First-principles data

At the r²SCAN level, CuZrHfSi<sub>4</sub> (Cmcm) shows a reflectance (λ = 450 nm) of 52 %, a reflectance (λ = 550 nm) of 53 %, a reflectance (λ = 633 nm) of 53 % and a reflectance (λ = 650 nm) of 53 %.
According to r2SCAN+rVV10, C<sub>2</sub>H<sub>3</sub>InO<sub>5</sub> (I-42d) has a distance to the convex hull of 96 meV atom⁻¹, an atomization energy per atom of 4.75 eV per atom and a D<sub>calc</sub> of 3.17 g/cc.
At the r2SCAN+rVV10 level, HfCa<sub>2</sub>Se<sub>4</sub> (Pbam) shows an electric field gradient (EFG) V<sub>zz</sub> at calcium nuclei of 2.07 ×10²¹ V/m², a η<sub>Q</sub>(Ca) of 0.67, an abs(C<sub>Q</sub>) for Ca of 2.04 MHz, a highest zero-field quadrupole resonance frequency of the Ca nuclei of 0.416 MHz, an electric field gradient (EFG) V<sub>zz</sub> at hafnium nuclei of -14.1 ×10²¹ V/m² and a η<sub>Q</sub>(Hf) of 0.14.
At the r²SCAN level, Pd<sub>4</sub>Sr<sub>2</sub>Ge<sub>3</sub>As (P-4m2) shows a bare conduction-electron plasma energy E<sub>p</sub> of 4.47 eV, a smallest eigenvalue of the unscreened plasma frequency tensor of 2.72 eV, a position of the lowest plasmon resonance of 12.40 eV, a localised surface plasmon Q factor (−ε<sub>1</sub>/ε<sub>2</sub>) for 633 nm light of 0.89, a solar-weighted absorptance of an optically thick sample of 35 % and a light transmittance τ<sub>v</sub> of a 10 nm layer of 42 %.
According to r2SCAN+rVV10, PdTe<sub>2</sub> (Pnma) has a CIELAB lightness L* of 86, an a* coordinate in CIELAB color space of 0.00, a CIELAB b* of 2 and a chroma C* of 3.
According to r²SCAN, CdMgEuP<sub>2</sub> (P3m1) has an enthalpy of formation of -0.97 eV per atom.
At the r²SCAN level, CuBiBa<sub>2</sub>O<sub>6</sub> (I4/mmm) shows a minimum Cu–O interatomic distance of 1.88 angstrom, a minimum Bi–O interatomic distance of 2.03 angstrom and a minimum Ba–O interatomic distance of 2.85 angstrom.
According to r²SCAN, AlNi<sub>3</sub>B (P6<sub>3</sub>/mmc) has a volume per atom of 10.3 Å³/atom.
At the r2SCAN+rVV10 level, La<sub>6</sub>AsP<sub>3</sub>Se<sub>2</sub> (C2/m) shows an enthalpy of formation of -2.04 eV per atom.
According to r²SCAN, Pd<sub>2</sub>Rh<sub>2</sub>La<sub>5</sub> (Cmce) has an orbital-resolved DOS at E<sub>F</sub> for La 5d (eV⁻¹ per La atom) of 0.60, an orbital-resolved DOS at E<sub>F</sub> for La 4f (eV⁻¹ per La atom) of 0.061, an orbital-resolved DOS at E<sub>F</sub> for Rh 4d (eV⁻¹ per Rh atom) of 0.12 and an orbital-resolved DOS at E<sub>F</sub> for Pd 4d (eV⁻¹ per Pd atom) of 0.077.
According to r2SCAN+U, MnZn<sub>3</sub>O<sub>4</sub> (I-42m) has a mean Bader effective charge Q<sub>B</sub> of Zn of 1.27 e, a mean Bader effective charge Q<sub>B</sub> of Mn of 1.45 e and a mean Bader effective charge Q<sub>B</sub> of O of -1.31 e.
At the r²SCAN level, AlAu<sub>3</sub>Ti (Pm-3m) shows an orbital-resolved DOS at E<sub>F</sub> for Ti 3d (eV⁻¹ per Ti atom) of 1.79, an orbital-resolved DOS at E<sub>F</sub> for Au 5d (eV⁻¹ per Au atom) of 0.13 and an orbital-resolved DOS at E<sub>F</sub> for Al 3p (eV⁻¹ per Al atom) of 0.37.
According to r²SCAN, ThCaRb<sub>2</sub>O<sub>4</sub> (P2/m) has a volume per atom of 18.4 Å³/atom.
At the r²SCAN level, CuBaF<sub>5</sub> (Imma) shows an avg. Bader vol. (Ba) of 24.5 Å3, an avg. Bader vol. (Cu) of 7.0 Å3 and an avg. Bader vol. (F) of 14.5 Å3.
According to r²SCAN, AlMn<sub>8</sub>Ta<sub>3</sub> (P3m1) has a total DOS at the Fermi energy calculated with SOC of 0.58 per eV per atom and a cohesive energy with SOC of 4.44 eV per atom.
According to r²SCAN, YLi<sub>3</sub>Se<sub>3</sub> (R-3) has an enthalpy of formation of -1.71 eV per atom.
At the r²SCAN level, CaC<sub>2</sub>-III shows a bulk modulus divided by modulus of rigidity of 3.86, a longitudinal sound velocity v<sub>L</sub> of 6.02 km/s, a shear sound velocity of 2.64 km/s, an average acoustic velocity of 2.98 km/s, a T<sub>Debye</sub> of 351 K and a lower limit of lattice thermal conductivity of 0.98 W/m·K.
At the r²SCAN level, PtNi<sub>2</sub>Ge (Cmcm) shows a volume per atom of 12.9 Å³/atom.
According to r²SCAN, AmAl<sub>3</sub>CaO<sub>7</sub> (P2<sub>1</sub>) has a distance to the convex hull of 20 meV atom⁻¹, an atomization energy per atom of 6.22 eV per atom, a D<sub>calc</sub> of 5.14 g/cc and a formation energy with SOC of -3.311 eV per atom.
According to r2SCAN+rVV10, defect chalcopyrite Al<sub>2</sub>CdTe<sub>4</sub> (I-4) has an in-plane electron effective mass m*<sub>ab</sub> of 0.23 mₑ and an electron effective mass along [001] of 0.58 mₑ.
According to r²SCAN, Cu<sub>6</sub>OF<sub>11</sub> (P1) has a hydrostatic pressure coefficient of the energy gap of -23.1 meV/GPa, a calculated derivative of the band gap with respect to ln V of 2.06 eV, a d ln M/d ln V of 0.07 and a modulus of hydrostatic compression of 89.4 GPa.
According to r²SCAN, TlPr(SeO3)2 (No. 15) has a minimum Se–O interatomic distance of 1.69 angstrom, a minimum Pr–O interatomic distance of 2.46 angstrom and a minimum Tl–O interatomic distance of 2.78 angstrom.
At the r²SCAN level, MnWTa<sub>4</sub> (P4/mmm) (remark: metallic, and in good metals electrons carry most of the heat) shows a bulk modulus divided by modulus of rigidity of 2.72, a longitudinal sound velocity v<sub>L</sub> of 4.62 km/s, a shear sound velocity of 2.30 km/s, an average acoustic velocity of 2.58 km/s, a T<sub>Debye</sub> of 302 K and a lower limit of lattice thermal conductivity of 0.80 W/m·K.
According to r²SCAN, NbTi<sub>3</sub>B<sub>4</sub> (Pm) has a worst-axis ρ<sub>0λ</sub> of 22.3 ×10⁻¹⁶ Ω m².